Calculated properties

Calculations on a thin film exposing the (100) face of GaAgSc (~9 Å slab cut parallel to {11-20} of the hexagonal parent structure, with Au occupying the outermost Ag sites) with HSE yield an E_vac − EF of 4.50 eV.
With DFT-LDA, we obtain for the (010) surface of YRuSi (space group Pnma) (8.6 Å film) an E_vac − EF of 3.93 eV.
With GGA-PBEsol, we obtain for a neutral tungsten antisite on the tantalum site (W_Ta) (site 1 of 2) in a sheet of Mo2WTa2S10 (30-atom supercell) an E_vac − EF of 5.85 eV.
With r2SCAN+D3(BJ), we obtain for a free-standing 2D crystal of Pd2PtTe3Se3 (space group R3) (layer count 2) (remark: doubtful) an E_vac − EF of 4.47 eV.
Calculations on the (100) surface of CaFeCoC2 (space group I-4m2) (5.1 Å film) with r2SCAN+rVV10 yield an E_vac − EF of 4.21 eV.
Calculations on a Cu3NiSr2Si2(11-20) slab (space group P3m1) (film 6.1 angstroms in thickness) with HSE03 yield an E_vac − EF of 3.33 eV.
With DFT-LDA, we obtain for a GaCu2AgS4(110) slab (space group Pmn21) (film 9.7 angstroms in thickness) an E_vac − EF of 6.06 eV.
With r²SCAN, we obtain for the (10-11) surface of GeSb2Te4 (space group R-3m) (3.7 Å film) an E_vac − EF of 4.96 eV.
Calculations on the (110) surface of Pd2B (space group Pnnm) (6.9 Å film) with MGGAC yield an E_vac − EF of 4.37 eV.
Calculations on a Pt2B(010) slab (space group Fddd) (film 6.4 angstroms in thickness) with r²SCAN yield an E_vac − EF of 5.39 eV.
With PBEsol+SOC, we obtain for a GaNiRhMn(110) slab (space group F-43m) (film 4.2 angstroms in thickness) an E_vac − EF of 4.58 eV.
Calculations on a Ni4MnGe(100) slab (space group C2/m) (film 3.7 angstroms in thickness) with r²SCAN yield an E_vac − EF of 4.00 eV.
With HISS, we obtain for a Ni3Ge2(0001) slab (space group R-3m) (film 12.2 angstroms in thickness) an E_vac − EF of 4.80 eV.
With r²SCAN, we obtain for a Cu2HfSc3(110) slab (space group P4mm) (film 6.7 angstroms in thickness) (remark: doubtful) an E_vac − EF of 3.32 eV.
Calculations on a Ga4Nb2Ti(101) slab (space group I4/mmm) (film 8.4 angstroms in thickness) with GGA-PBEsol yield an E_vac − EF of 4.51 eV.
Calculations on a Sn4AgAuNi2(010) slab (space group C2/m) (film 8.2 angstroms in thickness) with HSE yield an E_vac − EF of 4.57 eV.
With r²SCAN, we obtain for a thin film exposing the (110) face of BiTaTi2 (thickness of about 12 Å, with substitution of the outermost Bi by Sb) an E_vac − EF of 4.26 eV.
Calculations on a tantalum-on-tungsten substitution (Ta_W) (next to 6 Se) in a sheet of Mo3W2S2Se8 (with 16.7% tantalum) with WC yield an E_vac − EF of 5.45 eV.
Calculations on the (10-10) surface of Y3NiAl3Ge2 (space group P-62m) (17.9 Å film) with vdW-DF yield an E_vac − EF of 2.73 eV.
With r²SCAN, we obtain for a Pd4P(001) slab (space group I41/a) (film 5.6 angstroms in thickness) an E_vac − EF of 4.62 eV.
With GGA-PBEsol, we obtain for a MoTa4(001) slab (space group I4/mmm) (film 8.2 angstroms in thickness) an E_vac − EF of 4.01 eV.
Calculations on a SnVO4(100) slab (space group I41md) (film 9.8 angstroms in thickness) with HSE03 yield an E_vac − EF of 5.60 eV.
Calculations on a LaO(001) slab (space group I-43m) (film 11.1 angstroms in thickness) with HSE yield an E_vac − EF of 2.35 eV.
Calculations on the (100) surface of Zr3SiN (space group Cmcm) (3.4 Å film) with HSEsol yield an E_vac − EF of 3.21 eV.